G0W0@r2SCAN (with r2SCAN's spin-orbit coupling added) run on Ba2SiSe4 (space group P21/m) finished: theoretical least direct gap by G0W0 with spin-orbit coupling = 3.96 eV, theoretical excess of the least direct gap over the band gap by G0W0 with spin-orbit coupling = 0.00 eV
G0W0@r2SCAN run on LiScS2 (space group R-3m, no. 166) finished: theoretical least direct gap by G0W0 with spin-orbit coupling = 4.24 eV, theoretical excess of the least direct gap over the band gap by G0W0 with spin-orbit coupling = 1.09 eV
G0W0@r2SCAN (with r2SCAN's spin-orbit coupling added) run on pyrochlore scandium digermanate finished: theoretical least direct gap by G0W0 with spin-orbit coupling = 6.54 eV, theoretical excess of the least direct gap over the band gap by G0W0 with spin-orbit coupling = 0.10 eV
G0W0@r2SCAN (with r2SCAN's spin-orbit coupling added) run on Na2Se2O7 (space group P-1) finished: theoretical least direct gap by G0W0 with spin-orbit coupling = 6.95 eV, theoretical excess of the least direct gap over the band gap by G0W0 with spin-orbit coupling = 0.10 eV
G0W0@r2SCAN (with r2SCAN's spin-orbit coupling added) run on Sb2OS2 (antimony oxysulfide) (space group P4/nmm, no. 129) finished: theoretical least direct gap by G0W0 with spin-orbit coupling = 0.17 eV, theoretical excess of the least direct gap over the band gap by G0W0 with spin-orbit coupling = 0.00 eV
G0W0@r2SCAN (with r2SCAN's spin-orbit coupling added) run on SrTa2Sb2O9 (space group I4/mmm, no. 139) finished: theoretical least direct gap by G0W0 with spin-orbit coupling = 3.47 eV, theoretical excess of the least direct gap over the band gap by G0W0 with spin-orbit coupling = 0.46 eV
G0W0@r2SCAN (with r2SCAN's spin-orbit coupling added) run on MgZnS2 (space group Pna21, no. 33) finished: theoretical least direct gap by G0W0 with spin-orbit coupling = 4.67 eV, theoretical excess of the least direct gap over the band gap by G0W0 with spin-orbit coupling = 0.00 eV
G0W0@r2SCAN (with r2SCAN's spin-orbit coupling added) run on BiO2 (space group C2/c) finished: theoretical least direct gap by G0W0 with spin-orbit coupling = 2.62 eV, theoretical excess of the least direct gap over the band gap by G0W0 with spin-orbit coupling = 0.10 eV